We ran r²SCAN on the 13 O atoms (those within 4 Å of the defect) at an O vacancy holding one H (charge -1; as H on metal; the missing O was bonded to 1 Ga and 3 Zn; nearest metals Ga at 1.8 Å, Zn at 2.0 Å, Zn at 2.0 Å, Zn at 2.6 Å and In at 3.3 Å) in amorphous InGaZnO_x (In/Ga/Zn molar ratio 1/3/6) (remark: not checked against measurements; a learned potential made the glass; it may ionize in a larger cell; metals trap two of the electrons, and in HSE06 such forms are almost never as stable as charge +1; without the cell's charged background, about 0.2 eV higher per unit of positive charge) and found that its mean initial-state O 1s binding-energy shift (relative to the same atoms without the defect) is -0.03 eV. We ran r²SCAN on the 11 O atoms (those within 4 Å of the defect) at an O vacancy (charge 0; the missing O was bonded to 1 In and 2 Ga; nearest metals Ga at 1.5 Å, Ga at 1.6 Å, In at 2.3 Å, Zn at 2.9 Å and Zn at 2.9 Å) in amorphous In-Ga-Zn oxide (In:Ga:Zn = 1:2:1) (remark: not checked against measurements; a learned potential made the glass) and found that its mean initial-state O 1s binding-energy shift (relative to the same atoms without the defect) is -0.06 eV. We ran r²SCAN on the 11 O atoms (those within 4 Å of the defect) at an O vacancy (charge +2; the missing O was bonded to 1 Ga and 2 Zn; nearest metals Zn at 2.4 Å, Ga at 2.4 Å, Zn at 3.0 Å, Zn at 3.2 Å and Zn at 3.5 Å) in amorphous oxide of Ga and Zn in the atomic ratio 1:2 (remark: not checked against measurements; a learned potential made the glass; without the cell's charged background, about 0.2 eV higher per unit of positive charge) and found that its mean initial-state O 1s binding-energy shift (relative to the same atoms without the defect) is 0.24 eV. When the 10 O atoms (those within 4 Å of the defect) at an O vacancy (charge 0; the missing O was bonded to 1 Ga and 3 Zn; nearest metals Zn at 1.6 Å, Ga at 1.7 Å, Zn at 2.3 Å, Zn at 2.5 Å and In at 3.2 Å) in amorphous InGaZnO_x (In/Ga/Zn molar ratio 3/2/1) is calculated with r²SCAN (remark: not checked against measurements; a learned potential made the glass), the mean initial-state O 1s binding-energy shift (relative to the same atoms without the defect) is 0.06 eV. When the 11 O atoms (those within 4 Å of the defect) at an O vacancy (charge 0; the missing O was bonded to 1 In, 1 Ga and 2 Zn; nearest metals Ga at 1.6 Å, In at 1.6 Å, Zn at 2.7 Å, Zn at 2.9 Å and Ga at 3.1 Å) in amorphous InGaZnO_x (In/Ga/Zn molar ratio 1/1/2) is calculated with r²SCAN (remark: not checked against measurements; a learned potential made the glass), the mean initial-state O 1s binding-energy shift (relative to the same atoms without the defect) is -0.01 eV. When the 14 O atoms (those within 4 Å of the defect) at an O vacancy holding one H (charge +1; as H on metal; the missing O was bonded to 3 Ga; nearest metals Ga at 1.7 Å, Ga at 2.1 Å, Ga at 2.2 Å, Ga at 3.4 Å and Ga at 3.6 Å) in amorphous oxide of In and Ga in the atomic ratio 1:5 is calculated with r²SCAN (remark: not checked against measurements; a learned potential made the glass; the structure isn't a minimum in HSE06; without the cell's charged background, about 0.2 eV higher per unit of positive charge), the mean initial-state O 1s binding-energy shift (relative to the same atoms without the defect) is 0.26 eV. We ran r²SCAN on the 96 O atoms in amorphous oxide of In and Zn in the atomic ratio 2:1 (defect-free, quenched sample 3) (remark: not checked against measurements; a learned potential made the glass) and found that its mean initial-state O 1s binding-energy shift (of the 3 bonded to 1 In and 3 Zn, relative to the mean of all) is 0.31 eV and its mean initial-state O 1s binding-energy shift (of the 3 bonded to 4 Zn, relative to the mean of all) is 0.00 eV. When the 13 O atoms (those within 4 Å of the defect) at an O vacancy holding one H (charge -1; as H on metal; the missing O was bonded to 3 In; nearest metals In at 1.8 Å, In at 2.1 Å, In at 2.4 Å, In at 3.4 Å and In at 3.6 Å) in amorphous oxide of In and Zn in the atomic ratio 5:1 is calculated with r²SCAN (remark: not checked against measurements; a learned potential made the glass; it may ionize in a larger cell; metals trap two of the electrons, and in HSE06 such forms are almost never as stable as charge +1; without the cell's charged background, about 0.2 eV higher per unit of positive charge), the mean initial-state O 1s binding-energy shift (relative to the same atoms without the defect) is -0.04 eV. When the model's 4 O atoms bonded to three Hf and one Zn in the amorphous HfO2 in a stack of amorphous HfO2 on amorphous InGa3Zn2O8 is calculated with PBEsol on HSE06 geometries (remark: atoms' shifts narrowly missed their lab check; one small model of the interface), the mean initial-state O 1s binding-energy shift (relative to the mean line inside the amorphous HfO2) is 0.30 eV, the lowest initial-state O 1s binding-energy shift (relative to the mean line inside the amorphous HfO2) is 0.21 eV and the highest initial-state O 1s binding-energy shift (relative to the mean line inside the amorphous HfO2) is 0.44 eV. We ran r²SCAN on the 17 O atoms (those within 4 Å of the defect) at an O vacancy with one H 2.1 Å away (charge -1; as H on metal; the missing O was bonded to 2 In and 2 Zn; the metals nearest to the vacant site are Zn at 1.7 Å, In at 2.0 Å, Zn at 2.3 Å, In at 2.6 Å and Zn at 2.6 Å) in amorphous oxide of In and Zn in the atomic ratio 1:3 (remark: not checked against measurements; a learned potential made the glass; it may ionize in a larger cell; metals trap two of the electrons, and in HSE06 such forms are almost never as stable as charge +1; without the cell's charged background, about 0.2 eV higher per unit of positive charge) and found that its mean initial-state O 1s binding-energy shift (relative to the same atoms without the defect) is -0.09 eV. We ran r²SCAN on the 13 O atoms (those within 4 Å of the defect) at interstitial H (charge -1; as H on metal; nearest metals Ga at 1.5 Å, Ga at 2.6 Å, Ga at 2.6 Å, Ga at 2.7 Å and Ga at 3.4 Å) in non-crystalline Ga₂O₃ (remark: not checked against measurements; a learned potential made the glass; usually not the lowest form at this charge; without the cell's charged background, about 0.2 eV higher per unit of positive charge) and found that its mean initial-state O 1s binding-energy shift (relative to the same atoms without the defect) is -0.09 eV. We ran r²SCAN on the 13 O atoms (those within 4 Å of the defect) at an O vacancy holding one H (charge -1; as H on metal; the missing O was bonded to 2 In and 2 Zn; nearest metals Zn at 1.9 Å, In at 2.2 Å, In at 2.3 Å, Zn at 2.3 Å and Zn at 3.0 Å) in amorphous InGaZnO_x (In/Ga/Zn molar ratio 3/1/1) (remark: not checked against measurements; a learned potential made the glass; it may ionize in a larger cell; metals trap two of the electrons, and in HSE06 such forms are almost never as stable as charge +1; without the cell's charged background, about 0.2 eV higher per unit of positive charge) and found that its mean initial-state O 1s binding-energy shift (relative to the same atoms without the defect) is 0.00 eV.